1. chalcopyrite silver indium sulfide(110) surface: r2SCAN+rVV10 specific surface energy 0.6 J/m2
2. PbMg2O4(103) surface (P4_122, no. 91): r2SCAN (remark: may be polar) specific surface energy 1.4 J/m2